r2SCAN with a full core hole run on amorphous Ga-Zn oxide (Ga:Zn = 1:5), O atom (neighbours Zn at 1.91 Å (which has 4 O), Zn at 1.98 Å (4 O), Zn at 1.98 Å (4 O), Zn at 2.04 Å (4 O)), defect-free, quenched sample 4, 1 eV broadening, energy scale calibrated to ZnO's measured peak (remark: such values missed their lab check; a learned potential made the glass) finished: O K-edge XANES onset energy at σ = 0.25 Mb = 531.80 eV, O K-edge XAS centroid (528–548 eV) = 538.81 eV, O K-edge XANES peak energy (peak 1 of 3) = 534.1 eV, O K-edge photoabsorption peak location (no. 2 of 3) = 539.0 eV, energy of the 3rd of 3 absorption maxima at the oxygen K edge = 544.7 eV
HSE06 run on AlN, complex formed by a hafnium-for-aluminum substitution and interstitial hydrogen, charge -1, spin 1/2, about C1 symmetry, nucleus: Al with 4 N at 1.87 to 1.90 Å, 5.25 Å from the atom with the most spin finished: aluminum-27 nuclear quadrupole coupling eQV_zz/h = 2.29 MHz, EFG asymmetry parameter η = 0.78, Voronoi spin population of the atom = 0.009 electrons, s-orbital spin population in the atom's PAW sphere = 0.003 electrons, p-orbital spin population in the atom's PAW sphere = 0.003 electrons
HSE06-D3//r2SCAN+rVV10 run on β-phase Si₃N₄(10-10) with 4.5 NH₂ and 4.5 NH per square nanometre and PH₃ adsorbed on it, coverage 0.76 × 10¹⁴ cm⁻², molecular state (remark: not checked against measurements) finished: adsorption energy E_ads (negative = exothermic) = -0.42 eV
HSE06 run on Si dangling bond back-bonded to two O atoms and one Si atom near the SiO₂/Si₀.₇₅Ge₀.₂₅(110) interface (Si₀.₇₅Ge₀.₂₅ strained to Si), 1.4 Å into the amorphous SiO2 from interface 1, total charge 0, reaction: Si-Cl + H2O → Si-OH + HCl (remark: one path at one site in one model; not checked against measurements) finished: total-energy change from initial to final state = 0.00 eV
r2SCAN molecular dynamics run on (100) silicon substrate, originally bare with buckled dimers in a p(2×2) pattern, that has taken up 8.5 × 10¹⁴ Cl atoms cm⁻², recoil ejection of Cl from the surface, kick along the outward normal to the Cl atom, which has 1 Cl-Si bond to the surface and is outermost, 1.18 nm² cell at 0 K, one trajectory after a recoil of 4.509 eV, the departing fragment being the kicked atoms with any ligands that hung on them, less any that have broken away (remark: may be off, as the trajectory didn't conserve energy well) finished: restoring force acting on the outgoing fragment, t = 306.46 fs = 2.09 eV/Å
transition-state theory with Eckart tunneling on ωB97M-V//ωB97X-D3(BJ) run on Ir(cod)Cp(g) + N₂H₄(g) → Ir(NH₂NH)(cod)(g) + CpH(g), cod: 1,5-cyclooctadiene (remark: this method missed its lab check on rates) finished: log10 rate constant (cm3 molecule-1 s-1, 100 °C, high-P limit) = -34.9, log10 rate constant (cm3 molecule-1 s-1, 200 °C, high-P limit) = -30.7, log10 rate constant (cm3 molecule-1 s-1, 300 °C, high-P limit) = -27.9, log10 rate constant (cm3 molecule-1 s-1, 400 °C, high-P limit) = -25.9
rev-vdW-DF2 run on single tin atom substituted into the titanium lattice 4.5 Å beneath the (0001) face (remark: this method missed its lab check on pure metals; magnetic, but relaxed without spin) finished: substitution energy E_sub (Sn from solid α-Sn, Ti to solid Ti) = -1.11 eV
HSE06 run on monoclinic HfO₂, complex formed by a silicon-for-hafnium substitution and a silicon-for-hafnium substitution, total spin moment of 1 μB in the -1 charge state and 0 μB in the -2 charge state (remark: one charge is never the lowest (negative U)) finished: trap level E_t − E_v (−/2−) = 4.73 eV, trap depth E_c − E_t (−/2−) = 0.99 eV
HSE06-D3(BJ)//r2SCAN+rVV10 run on α-cristobalite SiO₂(101) with 4.9 single Si-OH groups per nm², reaction O-H* + V(NEtMe)4 → O-V(NEtMe)3* + HNEtMe (first ligand exchange), periodic surface cell, 1.63 nm² (remark: not checked against measurements; other bonds change too) finished: E_rxn (separated products vs. separated reactants) = -1.35 eV, reaction energy from separated reactants to adsorbed products, before desorption = -1.86 eV, product desorption energy = 0.50 eV
DD-PBE0 on HSE06 geometries run on Ge, substitutional silver dopant, at the measured lattice, charge -2, spin 1/2, about Cs symmetry, nucleus: Ge with 4 Ge at 2.43 to 2.46 Å, 6.17 Å from the atom with the most spin (remark: probably depends on the cell's size; sensitive to the k-mesh) finished: Voronoi spin population of the atom = 0.013 electrons
r2SCAN with a full core hole run on Ga-Zn-O in the amorphous phase (Ga:Zn at. ratio 2:1), O atom (neighbours Ga at 1.85 Å (which has 4 O), Ga at 1.86 Å (4 O), Ga at 1.93 Å (3 O); 3.13 Å from the defect) at an O vacancy (charge 0; the missing O was bonded to 3 Ga; nearest metals Ga at 1.4 Å, Ga at 1.6 Å, Ga at 2.3 Å, Ga at 3.4 Å and Zn at 3.4 Å), broadening width 1 eV, energies corrected to reproduce the experimental peak in ZnO (remark: not checked against measurements; a learned potential made the glass) finished: oxygen K-edge photoabsorption cross section at peak 1 of 3 = 1.23 Mb, O K-edge absorption cross section at the 2nd of 3 peaks = 1.06 Mb, σ_peak (O K-edge XAS, peak 3 of 3) = 0.41 Mb
HSE06-D3(BJ)//r2SCAN+rVV10 run on GaF₃(01-12) at its fivefold site, ligand transfer F* + AlCl(CH3)2 → Cl* + AlF(CH3)2, which hands Cl to a top Ga atom (originally bonded to 5 F; already with 1 Cl in place of as many F), 2.01 nm^2 surface supercell (remark: not checked against measurements; other bonds change too; the ligand ends on another atom) finished: reaction energy at infinite separation of both reactants and products = -0.68 eV
binary-encounter-Bethe (BEB) theory on G0W0 levels//ωB97X-D3(BJ) run on gaseous IrO4, name: iridium tetroxide (remark: not checked against measurements) finished: Maxwellian electron-impact ionization rate coefficient at T_e = 2 eV = 9.7e-17 m³/s, Maxwellian electron-impact ionization rate coefficient at T_e = 3 eV = 1.1e-15 m³/s, Maxwellian electron-impact ionization rate coefficient at T_e = 5 eV = 8.8e-15 m³/s, Maxwellian electron-impact ionization rate coefficient at T_e = 10 eV = 5.6e-14 m³/s
r2SCAN run on Ti substituting for Co at the coincidence interface of Si-terminated CoSi₂(111) with N-terminated WC-type TaN(0001), substituting for Co 0.8 Å from the interface plane, one solute atom per 0.86 nm², matched at 7:12 surface cells, rotated by 10.9°, TaN strained by -2.2% and -2.2% (remark: not checked against measurements; an idealized interface, with no sites tried inside the TaN; a lower structure may exist; the clean interface may be only metastable) finished: segregation energy from its most stable form, off the lattice sites beside an empty Co site, in bulk CoSi2 (negative if bound) = -1.78 eV
r2SCAN+rVV10 run on (-111) crystal plane of beta-phase ZrF₄, as a surface, reaction ZrI2* + F* + SiI4(g) → ZrI3* + SiFI3(g) at a top Zr atom (originally bonded to 6 F), 1.80 nm^2 surface supercell (remark: not checked against measurements) finished: reaction energy of the ligand uptake step = 0.04 eV
r2SCAN run on In-Ga-O in the amorphous phase (In:Ga at. ratio 1:5), Ga atom (with a share of the trapped electrons; neighbours O at 1.82, 1.86 and 1.91 Å; nearest metal Ga at 2.43 Å; 1.27 Å from the defect) at an O vacancy (charge 0; the missing O was bonded to 1 In and 2 Ga; nearest metals Ga at 1.3 Å, Ga at 1.8 Å, In at 2.4 Å, Ga at 3.3 Å and Ga at 3.6 Å) (remark: such values missed their lab check; a learned potential made the glass) finished: ⁷¹Ga C_Q = -22.2 MHz, EFG asymmetry parameter η = 0.27
rev-vdW-DF2 run on CH₂C(C)CH* → CH₂CC* + CH* on Al/Ru-terminated RuAl(110) finished: d(C–C) at the saddle point for the bond being cleaved = 2.02 angstrom, modulus of the imaginary harmonic frequency of the transition structure on a rigid slab = 327 1/cm, total net Bader charge of the adsorbed species in the TS geometry = -1.58 e, ΔZPE‡ (forward) = -0.07 eV
DD-RSH-CAM run on sphalerite (ZnS), interstitial tungsten (remark: a lower state may be missing; this method missed its lab check on levels) finished: zero-phonon transition energy for hole capture by the q = +1 defect = 2.38 eV, reorganisation energy λ for hole capture by a centre of charge +1 = 0.34 eV, ⟨ħω⟩ (h⁺ capture, initial q = +1) = 31 meV, Huang–Rhys factor (lower bound) for hole capture in the +1 charge state = 10.9, crossing-point barrier for nonradiative multiphonon hole capture by the center in charge state +1 = 3.08 eV, luminescence peak if a centre of charge +1 captures a hole radiatively = 2.04 eV
HSE06 ΔSCF on r2SCAN+rVV10 geometries run on (-111)-oriented monoclinic ZrO₂ after surface hydroxylation (4.5 × 10¹⁴ OH/cm² in bridging sites), C atom (in C12H10Co2O6; bonded to H, C and 2 Co) of reacted dicobalt hexacarbonyl tert-butylacetylene (rearranged), surface concentration Γ = 0.75 nm⁻² (remark: its lab check passed, but had no case like this; other products may be lower) finished: C 1s binding energy (referenced to the vacuum level of the adsorbate-free surface, calibrated to one measured line) = 289.54 eV
RPBE//r2SCAN+rVV10 run on bixbyite-structure In₂O₃(111) surface hydroxylated with 3.4 bridge-bonded OH per nm², reaction O-GaCl2* + H2O → O-GaCl(OH)* + HCl (co-reactant's ligand exchange; following O-H* + GaCl3 → O-GaCl2* + HCl; the grafted Ga is bonded to one O and one OH of the surface), periodic surface cell, 1.78 nm² (remark: not checked against measurements) finished: ΔE_ads before reaction (negative if bound) = -0.46 eV, E_rxn (separated products vs. separated reactants) = 0.59 eV, reaction energy from separated reactants to adsorbed products, before desorption = 0.48 eV, product desorption energy = 0.11 eV
DD-r2SCAN + one-dimensional multiphonon theory with HSE06 coupling run on ZnGaInO₄ (#10), complex formed by a tin-for-gallium substitution and a vacant zinc site, ordered cation arrangement, net magnetization 1 μB (q = 0), 0 μB (q = -1) (remark: one charge is never the lowest (negative U); such values missed their lab check badly, and real capture can be far faster) finished: direct NMP electron capture cross section, 300 K, charge state 0 = 4.5e-19 cm²
RPBE//rev-vdW-DF2 run on H-transfer step from adsorbed CHC to the Rh(100) surface, CHC* → C2* + H* (remark: not checked against measurements) finished: surface reaction energy ΔE, each adsorbate in its own cell = 0.90 eV
transition-state theory with Eckart tunneling on ωB97M-V//ωB97X-D3(BJ) run on the gas-phase silylation YCp3 + SiH4 → Y(SiH3)Cp2 + CpH (remark: not checked against measurements) finished: log10 of the reaction efficiency k/k_coll at 100 °C in the high-pressure limit = -22.8, log10 of the reaction efficiency k/k_coll at 200 °C in the high-pressure limit = -18.7, log10 of the reaction efficiency k/k_coll at 300 °C in the high-pressure limit = -16.1, log10 of the reaction efficiency k/k_coll at 400 °C in the high-pressure limit = -14.2
PBEsol ΔSCF on r2SCAN+rVV10 geometries run on bare Co(0001), Cl atom (in AlCl2; bonded to Al) of the adsorbed product of the step AlCl3 → AlCl2* + Cl*, coverage 1.19 per nm² (remark: its lab check passed, but had no case like this; the product may have lower forms) finished: Cl 2p3/2 binding energy (referenced to the Fermi level, calibrated to one measured line) = 198.89 eV
r2SCAN+rVV10 run on zinc blende AlN co-doped with 12.5% Ga and 12.5% La on the cation sites, σ = 0, single SQS configuration, Al₃₆Ga₆La₆N₄₈ finished: effective number of nearest neighbors of Al = 4.0, average length of bonds to Al = 1.909 angstrom, effective number of nearest neighbors of La = 4.0, average length of bonds to La = 2.326 angstrom, effective number of nearest neighbors of Ga = 4.0, average length of bonds to Ga = 1.967 angstrom
rev-vdW-DF2 run on H penetration into TiSi(210) (Si/Ti termination), axes b < c < a, 1.0 H atoms/nm², from its most stable site on the surface to that up to 2.15 Å deep (remark: not checked against measurements) finished: effective barrier for the overall process, ZPE not included = 0.49 eV, ZPE-corrected barrier minus uncorrected barrier = 0.01 eV, prefactor of the rate constant at 300 °C = 8.9e+12 s⁻¹
r2SCAN+rVV10 with HSE06 band edges run on GaAlSb2 (P-4m2), Zr on Ga's site, an ordered alloy, in the growth that favours it most, with chemical potentials relative to the elements of -1.65 eV for Zr and -0.2 eV for Ga (remark: not checked against measurements) finished: charge-state +1 formation energy (E_F at the VB maximum) = 1.94 eV, charge-state 0 formation energy (E_F at the VB maximum) = 2.60 eV, charge-state -1 formation energy (E_F at the VB maximum) = 3.83 eV, charge-state -2 formation energy (E_F at the VB maximum) = 5.38 eV, formation energy ΔE_f with the Fermi level at the center of the bandgap = 2.49 eV
HSE06 on r2SCAN geometries run on amorphous indium gallium zinc oxide with an atomic ratio of In:Ga:Zn = 5:1:3, In atom (bonded to 6 O; to 5 O without the defect; 3.91 Å from the defect) at an O vacancy holding one H (charge +1; as H on metal; the missing O was bonded to 2 In and 2 Zn; nearest metals In at 1.9 Å, Zn at 2.0 Å, Zn at 2.4 Å, In at 2.6 Å and Ga at 3.5 Å) (remark: such values missed their lab check, which had only other elements; a learned potential made the glass) finished: ¹¹⁵In quadrupolar coupling constant C_Q = 415 MHz
r2SCAN run on Si substituting for Ti at the coincidence interface of C54 TiSi2(001) with Ti-terminated TiN(111), 1 antisite/1.38 nm², supercell matching 7:19 surface cells, rotation θ = 4.2°, ε(TiN) = -3.1%, -3.6%, with a < b < c (remark: this method missed its lab check; an idealized interface, with no sites tried inside the TiN; the host has moments that may be an artifact; the interface was relaxed in a higher electronic state; may depend strongly on the coverage; the conductor would break within itself first) finished: work-of-separation change per antisite atom, Rice–Wang, TiN fracture surface (embrittling if negative) = -0.50 eV, change in the work of separation per unit area, antisite atom on the TiN fracture surface = -0.06 J/m²
transition-state theory on r2SCAN+rVV10 run on single C atom adsorbed on Al(100) (remark: this method missed its lab check on barriers; the prefactor is assumed, and may be tenfold off) finished: single-path hopping rate in the most favorable direction at 25 °C = 0.0020 s⁻¹, single-path hopping rate in the most favorable direction at 100 °C = 3.3 s⁻¹, single-path hopping rate in the most favorable direction at 250 °C = 16000 s⁻¹, single-path hopping rate in the most favorable direction at 400 °C = 1.9e+06 s⁻¹
HISS run on tetragonal TiSrO₃ (#140), copper-for-titanium substitution, total spin moment of 0 μB in the +1 charge state and 1 μB in the 0 charge state (remark: a lower electronic state was found; depends on the cell's size; may include a distortion of the host itself; such values missed their lab check) finished: relaxation energy in charge state +1, from the equilibrium geometry of charge state 0 = 1.32 eV, S_HR in charge state +1, from the geometry of charge state 0 = 34, 1D effective phonon energy ħΩ, charge +1, +1/0 CCD = 33 meV, relaxation energy in charge state 0, from the equilibrium geometry of charge state +1 = 1.57 eV, S_HR in charge state 0, from the geometry of charge state +1 = 34, 1D effective phonon energy ħΩ, charge 0, +1/0 CCD = 41 meV
ωB97M(2) with measured sublimation enthalpies and rev-vdW-DF2's formation energy of the solid run on reaction 1/2 [ScBr3]2(g) + 5/2 SiH3CH3(g) → ScSi(s) + 3/2 SiBr2(g) + 5/2 H2(g) + 5/2 CH4(g) (remark: the same calculation in ωB97M-V missed its lab check) finished: 298 K reaction enthalpy = 2.82 eV